We ran DFT (LDA) on polar orthorhombic ZrO2 (space group 29) with a cation-site Ce fraction of 6.25% (film orientation (001), biaxial strain -2%, alloy model: one Zr30Ce2O64 SQS, domain state: single, tensor axes: 1 = long axis, 3 = P direction from the fluorite reference) (remark: not checked against measurements) and found that its stiffness coefficient C44 is 86 GPa, its stiffness coefficient C55 is 95 GPa and its stiffness coefficient C66 is 139 GPa.
When charge-compensated Al/Gd co-doped polar orthorhombic ZrO2 (Pca2_1) with Al on 6.25% and Gd on 6.25% of cation sites and vacancies on 3.12% of O sites (zero stress, single Zr28Al2Gd2O62 SQS, single domain, axis 1 ∥ long axis, axis 3 ∥ P (fluorite reference)) is calculated with hybrid DFT (HSE06) (remark: not checked against measurements; a more distorted form of the stress-free polar phase is lower), the stiffness coefficient C44 is 73 GPa, the stiffness coefficient C55 is 41 GPa and the stiffness coefficient C66 is 90 GPa.
We ran r2SCAN+rVV10 on polar orthorhombic (Pca21) HfO2 with Ba on 3.12% of the cation sites and compensating vacancies on 1.56% of the O sites ((111) film at -2% biaxial strain, one quasi-random Hf31BaO63 cell, single domain, axis 1 the long one and 3 along the polarization as counted from fluorite) (remark: not checked against measurements) and found that its stiffness coefficient C44 is 98 GPa, its stiffness coefficient C55 is 102 GPa and its stiffness coefficient C66 is 136 GPa.
We ran DFT (LDA) on polar orthorhombic ZrO2 (space group Pca2_1) with 9.38% of the cations replaced by Y and 9.38% by V (zero stress, single Zr26Y3V3O64 SQS, single domain, axis 1 ∥ long axis, axis 3 ∥ P (fluorite reference)) (remark: not checked against measurements) and found that its stiffness coefficient C44 is 66 GPa, its stiffness coefficient C55 is 52 GPa and its stiffness coefficient C66 is 70 GPa.
We ran hybrid DFT (HSE06) on charge-compensated Al/Ti co-doped polar orthorhombic ZrO2 (Pca2_1) with Al on 12.5% and Ti on 6.25% of cation sites and vacancies on 3.12% of O sites (zero stress, single Zr26Al4Ti2O62 SQS, single domain, axis 1 ∥ long axis, axis 3 ∥ P (fluorite reference)) (remark: not checked against measurements; the polar phase is strongly distorted) and found that its stiffness coefficient C44 is 70 GPa, its stiffness coefficient C55 is 9 GPa and its stiffness coefficient C66 is 73 GPa.
When polar orthorhombic (Pca21) ZrO2 with Al on 6.25% of the cation sites and Ta on 6.25% of the cation sites ((001) film at 0% biaxial strain, one quasi-random Zr28Al2Ta2O64 cell, single domain, axis 1 the long one and 3 along the polarization as counted from fluorite) is calculated with DFT-PBEsol (remark: not checked against measurements), the stiffness coefficient C44 is 78 GPa, the stiffness coefficient C55 is 69 GPa and the stiffness coefficient C66 is 108 GPa.
We ran hybrid DFT (HSE06) on polar o-HfO2 co-doped with cation-site Y (12.5%) and anion-site F (6.25%) (zero stress, single Hf28Y4O60F4 SQS, single domain, axis 1 ∥ long axis, axis 3 ∥ P (fluorite reference)) (remark: not checked against measurements) and found that its stiffness coefficient C44 is 89 GPa, its stiffness coefficient C55 is 84 GPa and its stiffness coefficient C66 is 120 GPa.
When Pca2₁ ZrO2 with 3.12% Zn on cation sites, compensated by vacancies on 1.56% of O sites (film orientation (111), biaxial strain 0%, alloy model: one Zr31ZnO63 SQS, domain state: single, tensor axes: 1 = long axis, 3 = P direction from the fluorite reference) is calculated with DFT (r2SCAN) (remark: not checked against measurements), the stiffness coefficient C44 is 78 GPa, the stiffness coefficient C55 is 74 GPa and the stiffness coefficient C66 is 108 GPa.